r2SCAN gives the (C$_{\mathrm{O}}$–H$_{\mathrm{i}}$) defect complex in sapphire (Al$_{2}$O$_{3}$) (total magnetic moment 0 μB for q = +1 and 1 μB for q = 0) (remark: a lower electronic state was found; one vibration describes it poorly; such barriers missed their lab check, and real ones can be far lower) a classical h⁺ capture barrier (CCD curve crossing, q$_{initial}$ = 0) of 0.00 eV.
HISS predicts that Fe$_{\mathrm{Si}}$ in sinoite (Si$_{2}$N$_{2}$O) (total magnetic moment 4 μB for q = 0 and 5 μB for q = -1) (remark: from an extrapolated curve; such barriers missed their lab check, and real ones can be far lower) has a classical h⁺ capture barrier (CCD curve crossing, q$_{initial}$ = -1) of 0.08 eV.
HISS gives As on Si's site next to interstitial H in 4H-SiC (P63mc) (on the quasi-cubic site of Si, net spin 0 μB at charge +2 and 1 μB at charge +1, in a metastable form at charge +2) (remark: one charge is never the lowest (negative U); the pair isn't bound at some charges; the carrier changes its orbital on the way; one vibration describes it poorly; such barriers missed their lab check, and real ones can be far lower) a classical h⁺ capture barrier (CCD curve crossing, q$_{initial}$ = +1) of 0.33 eV.
DD-r2SCAN predicts that N$_{\mathrm{O}}$ in ordered Hf$_{0.5}$Zr$_{0.5}$O$_{2}$ (#7) (O site, 2 Hf + 2 Zr neighbours at a mean 2.19 Å, net moment 1 μB at charge +4 and 0 μB at charge +3) (remark: it has rearranged away from the named sites; one charge is never the lowest (negative U); such barriers missed their lab check, and real ones can be far lower) has a classical electron trapping barrier from configuration-coordinate potential energy curves, defect charge +4 before capture of 2.24 eV and an electron capture barrier from Marcus theory (initial charge state +4) of 1.94 eV.
DD-r2SCAN gives Tc$_{\mathrm{Sn}}$ in cassiterite (SnO$_{2}$) (total magnetic moment 2 μB for q = +1 and 3 μB for q = 0) (remark: from an extrapolated curve; such barriers missed their lab check, and real ones can be far lower) a classical h⁺ capture barrier (CCD curve crossing, q$_{initial}$ = 0) of 0.30 eV.
HSE06 gives the (Al$_{\mathrm{Si}}$–O$_{\mathrm{N}}$) defect complex in beta-Si$_{3}$N$_{4}$ (nitrogen site having 3 silicon neighbours, mean distance 1.73 Å, excess of spin-up over spin-down worth 1 μB at charge -1 and 0 μB at charge -2) (remark: one charge is never the lowest (negative U); the pair isn't bound at some charges; such barriers missed their lab check, and real ones can be far lower) a classical electron trapping barrier from configuration-coordinate potential energy curves, defect charge -1 before capture of 0.02 eV, an electron capture barrier from Marcus theory (initial charge state -1) of 0.02 eV and a hole capture barrier from Marcus theory (initial charge state -2) of 1.54 eV.
HISS predicts that Bi$_{\mathrm{Y}}$ in bixbyite Y$_{2}$O$_{3}$ (yttrium site having 6 oxygen neighbours, mean distance 2.28 Å, excess of spin-up over spin-down worth 1 μB at charge +1 and 0 μB at charge 0) (remark: one charge is never the lowest (negative U); such barriers missed their lab check, and real ones can be far lower) has a classical electron trapping barrier from configuration-coordinate potential energy curves, defect charge +1 before capture of 1.91 eV and an electron capture barrier from Marcus theory (initial charge state +1) of 2.09 eV.
HISS predicts that As$_{\mathrm{Al}}$ in AlN (total magnetic moment 1 μB for q = +1 and 0 μB for q = 0) (remark: one charge is never the lowest (negative U); one vibration describes it poorly; such barriers missed their lab check, and real ones can be far lower) has a classical h⁺ capture barrier (CCD curve crossing, q$_{initial}$ = 0) of 1.59 eV and a hole capture barrier from Marcus theory (initial charge state 0) of 0.52 eV.